rev-vdW-DF2 predicts that SnSb2 in R-3m, rhombohedral has a density of 6.68 g/cm³ and a states at Fermi level of 0.536 per eV per atom. r2SCAN meta-GGA predicts that Nb16Co16AlGe12Si3 in I-43m has a density of 7.81 g/cm³, an energy above competing phases of 38 meV/atom, a cohesive energy of 5.56 eV/atom and a states at Fermi level of 0.27 per eV per atom. r2SCAN meta-GGA gives europium orthoborate (EuBO3) in P21/m, monoclinic a density of 5.96 g/cm³, an energy above competing phases of 51 meV/atom and a cohesive energy of 6.35 eV/atom. r²SCAN+rVV10 predicts that V2Ga5 in P4/mbm, tetragonal has a density of 7.00 g/cm³, an energy above competing phases of -88 meV/atom, a cohesive energy of 3.89 eV/atom and a states at Fermi level of 0.19 per eV per atom. DFT (PBEsol) gives RhInSn in F-43m a density of 8.99 g/cm³ and a states at Fermi level of 0.53 per eV per atom. r2SCAN meta-GGA predicts that TiTaN2 in R3m, rhombohedral has a density of 10.46 g/cm³, a cohesive energy of 7.10 eV/atom and a states at Fermi level of 0.361 per eV per atom. When InAs (F-43m) is measured, the density is 5.67 g/cm³ and the cohesive energy is 3.13 eV per atom (atomisation enthalpy). r²SCAN+rVV10 gives indium(III) arsenide (InAs) in Pnnm, orthorhombic a density of 5.61 g/cm³ and a cohesive energy of 3.14 eV/atom. As measured, Mg2Ge (Fm-3m) has a density of 3.08 g/cm³ (antifluorite). SCAN gives cubic magnesium germanide a density of 3.16 g/cm³. r2SCAN meta-GGA predicts that CaHf3N4 in Cmmm, orthorhombic has a density of 10.84 g/cm³, an energy above competing phases of 25 meV/atom, a cohesive energy of 6.89 eV/atom and a states at Fermi level of 0.20 per eV per atom. As measured, InSe (phase not stated) has a density of 5.55 g/cm³. r²SCAN+rVV10 gives InSe in R-3m a density of 5.44 g/cm³, an energy above competing phases of -38 meV/atom and a cohesive energy of 3.32 eV/atom. In the lab, AlP (F-43m) shows a density of 2.424 g/cm³ and a cohesive energy of 4.26 eV per atom (bulk 3D crystal). r²SCAN+rVV10 predicts that zincblende aluminium phosphide in F-43m, cubic has a density of 2.35 g/cm³, an energy above competing phases of -561 meV/atom and a cohesive energy of 4.37 eV/atom. r²SCAN+rVV10 gives Pt12AlSn8Sb3Te12 in P1 a density of 10.46 g/cm³, an energy above competing phases of 17 meV/atom, a cohesive energy of 4.53 eV/atom and a states at Fermi level of 0.21 per eV per atom. r²SCAN+rVV10 gives SrBeI4 in P21/c, monoclinic a density of 4.57 g/cm³, an energy above competing phases of 11 meV/atom and a cohesive energy of 3.23 eV/atom. r2SCAN meta-GGA gives BaZr4Tc3Sb in P4/nmm, tetragonal a density of 7.31 g/cm³, an energy above competing phases of 10 meV/atom, a cohesive energy of 5.71 eV/atom and a states at Fermi level of 0.66 per eV per atom. Measurements on PbO2 (P42/mnm) find a cohesive energy of 970.7 kJ/mol (standard enthalpy of atomisation at 298 K). Measurements on PbO2 (phase not stated) find a density of 9375 kg/m³ (tetragonal). r2SCAN meta-GGA predicts that lead(IV) oxide (PbO2) in I4/m, tetragonal has a density of 7.49 g/cm³, an energy above competing phases of 76 meV/atom and a cohesive energy of 3.72 eV/atom. r2SCAN meta-GGA gives Ni3Ga3Ge4 in Im-3m, cubic a density of 7.54 g/cm³, an energy above competing phases of 130 meV/atom, a cohesive energy of 3.92 eV/atom and a states at Fermi level of 0.29 per eV per atom. r2SCAN meta-GGA predicts that ThMg26B54 in P6/mmm, hexagonal has a density of 3.04 g/cm³, a cohesive energy of 4.93 eV/atom and a states at Fermi level of 0.217 per eV per atom. r2SCAN meta-GGA gives Au2Al3Ge in R3m a density of 8.27 g/cm³, a cohesive energy of 3.90 eV/atom and a states at Fermi level of 0.213 per eV per atom. r2SCAN meta-GGA gives LiCuHgHfO4 in P2/c, monoclinic a density of 8.03 g/cm³, an energy above competing phases of 73 meV/atom and a cohesive energy of 4.97 eV/atom. revTPSS gives KMo6Se2S10 in P-1, triclinic a density of 4.02 g/cm³ and a states at Fermi level of 0.36 per eV per atom. r²SCAN+rVV10 gives molybdenum sulfide selenide (MoSeS) in P3m1, trigonal a density of 5.92 g/cm³ and a cohesive energy of 4.77 eV/atom. r²SCAN+U predicts that La2CoHfO6 in P21/c has a density of 7.65 g/cm³ and an energy above competing phases of 2 meV/atom. r2SCAN meta-GGA gives LaOsIrB2 in Fdd2 a density of 11.73 g/cm³, an energy above competing phases of -23 meV/atom, a cohesive energy of 7.03 eV/atom and a states at Fermi level of 0.23 per eV per atom. r2SCAN meta-GGA predicts that Hf3PdPtAuAl2Sb in P3m1, trigonal has a density of 10.96 g/cm³, an energy above competing phases of 55 meV/atom and a cohesive energy of 5.50 eV/atom.